With GGA-PBEsol, we obtain for Re transport along the Σ11 (113)/[1-10] symmetric tilt grain boundary in face-centred cubic Ir (remark: the same calculation in r2SCAN missed its lab check; not relaxed in its magnetic state) an activation energy in the easiest direction minus the bulk's of -2.14 eV and an activation energy in the easiest direction minus the bulk's, plus the segregation energy of -2.19 eV.